Calculated properties

SrMgAlNbO6 [F-43m, no. 216] | PBEsol | maximum zone-centre vibrational frequency of the computational cell 886.3 cm-1 | median of the optical transition energies 7.766 eV
AgSn [Amm2, no. 38] | PBEsol+D3(BJ) | electronic DOS in a window of about ±0.2 eV centered on the Fermi energy 0.337 states/eV per atom
Mg4ScAg [P4/mmm, no. 123] | PET-MAD-S 1.6 (machine-learned potential) | C44 52.94 GPa | Voigt-Reuss-Hill Poisson ratio ν_VRH 0.286 | longitudinal wave velocity of the polycrystalline aggregate 4.972 km s⁻¹ | S-wave velocity of the polycrystalline material 2.723 km s⁻¹ | Debye temperature from elastic constants 326.3 K
Zr4ZnSiC2 [P-6m2, no. 187] | PBEsol | C33 219.4 GPa | C44 49.07 GPa | Voigt-Reuss-Hill Poisson ratio ν_VRH 0.296 | longitudinal wave velocity of the polycrystalline aggregate 5.978 km s⁻¹ | S-wave velocity of the polycrystalline material 3.219 km s⁻¹ | Debye temperature from elastic constants 423.0 K
LuHI [R-3m, no. 166] | HSE06+D3(BJ) | formation energy from the elements -1.3 eV/atom
YCuTe2 [P2/m, no. 10] | r2SCAN+D3(BJ) | theoretical minimum direct band gap 0.819 eV
A15 V3Ir, +0.75% shear, axes [001] and [110] | MS0 | electronic DOS in a window of about ±0.2 eV centered on the Fermi energy 0.440 states/eV per atom | E_strain 0.214 meV per atom | shear stress 0.711 GPa
Ga4NAs2Sb [I-42m, no. 121] | PBEsol | lowest Γ-point phonon frequency excluding acoustic modes (imaginary reported as negative) 74.72 cm-1 | average lattice thermal conductivity at 300 K 15.74 W m⁻¹ K⁻¹ | lattice thermal conductivity perpendicular to the c axis at 300 K 16.62 W m⁻¹ K⁻¹ | lattice thermal conductivity in the c direction at 300 K 13.97 W m⁻¹ K⁻¹ | average lattice thermal conductivity of the isotopically pure crystal at 300 K 16.00 W m⁻¹ K⁻¹